Computed values

In7AlP8 (Fmm2), neutral P-on-In antisite (site 1 of 3), 32-atom cell; HSE06; computed widest band gap in the vicinity of the Fermi level 0.278 eV; computed energy gap between occupied and unoccupied states 0.179 eV; total magnetization of the cell 0.000 μ_B; largest local spin magnetic moment μ_spin 0.000 μ_B